DFT results

crystal; space group; system; functional; result
trigonal SnGe11; P31m; -; DFT-r2SCAN; computed energy of the lowest unoccupied state relative to the highest occupied state 0.000 eV
monoclinic In7GaAs5Sb3; Pm; neutral arsenic on the antimony site (site 2 of 3), 32-atom simulation cell; DFT-HSE06; computed energy of the lowest unoccupied state relative to the highest occupied state 0.071 eV
triclinic BaSbH; P1; germanium substitutional on antimony (7-fold site), substituted fraction x = 1/12; AM05; computed energy of the lowest unoccupied state relative to the highest occupied state 0.000 eV
trigonal WMo2S5Te; P3m1; neutral tungsten on the tellurium site, 36-atom simulation cell; DFT-r2SCAN; computed energy of the lowest unoccupied state relative to the highest occupied state 0.000 eV
tetragonal Cd2Hg5Te7; I-4m2; neutral missing cadmium atom, 28-atom simulation cell; r2SCAN+D4; computed energy of the lowest unoccupied state relative to the highest occupied state 0.000 eV
monoclinic B7P4AsSb2; Cm; neutral missing phosphorus atom (site 2 of 4), 28-atom simulation cell; DFT (LDA); computed energy of the lowest unoccupied state relative to the highest occupied state 0.000 eV
orthorhombic Hg7ZnTe8; Amm2; -; DFT-HSE06; computed energy of the lowest unoccupied state relative to the highest occupied state 0.117 eV
ilmenite-type LiNbO3; R-3; zinc substitutional on niobium, 25% Zn doping; DD-r2SCANH; "computed energy of the lowest unoccupied state relative to the highest occupied state 3.171 eV; total spin magnetic moment of the cell 3 Bohr magnetons; maximum atom-resolved spin moment 0.930 Bohr magnetons"
monoclinic In3AlAsSb3; C2; -; rev-vdW-DF2; computed energy of the lowest unoccupied state relative to the highest occupied state 0.064 eV
Ti3InN; Pm-3m; Ge substituting for In, 25% Ge; TM; computed energy of the lowest unoccupied state relative to the highest occupied state 0.000 eV
orthorhombic Mg3WN3; Cmcm; oxygen substitutional on nitrogen (site 1 of 2), 4.17% O doping; DFT-HSE06; computed energy of the lowest unoccupied state relative to the highest occupied state 0.000 eV
monoclinic In6NPAs4; C2; neutral phosphorus on the arsenic site (site 2 of 4), 36-atom simulation cell; DFT-r2SCAN; computed energy of the lowest unoccupied state relative to the highest occupied state 0.026 eV